LDA gives anatase (TiO2) (anatase-type starting geometry) a calculated energy band gap of 2.03 eV. In experiments on it, the band gap is 3.2 eV (anatase, bulk value). PET-OMat-S (machine-learned potential) predicts that ordered HgSe0.25S0.25Te0.5 (P4/mmm) has a volume of 26.4 Å³ per atom.